Calculated properties

1. K3NaO2 (Ibam): HSE06 mean atomic volume 20 Å³/atom